DFT results

We ran MACE-MPA-0 (machine-learned potential) on TiMo3Si2C6 (space group P3m1) (+1.5% uniaxial strain along [0001]) and found that its energy difference ΔE with respect to the unstrained lattice is 1.147 meV/atom and its uniaxial stress σ (positive in tension) is 2.025 GPa.
When SnSe₂O₆ (space group P2₁/c) (-1.2% biaxial strain in the (100) plane) is calculated with LDA, the energy difference ΔE with respect to the unstrained lattice is 0.704 meV/atom and the average in-plane normal stress (+ tensile, − compressive) is -0.640 GPa.
We ran optB88-vdW on ordered Sr₀.₅Ca₀.₅GeSe₂ (space group P2/m) (+2.4% biaxial strain in the (001) plane) and found that its energy difference ΔE with respect to the unstrained lattice is 7.176 meV/atom and its average in-plane normal stress (+ tensile, − compressive) is 1.805 GPa.
We ran r2SCAN on In2Al4P3As3 (space group P3m1) (-2% biaxial strain in the (0001) plane) and found that its energy difference ΔE with respect to the unstrained lattice is 9.915 meV/atom and its average in-plane normal stress (+ tensile, − compressive) is -3.487 GPa.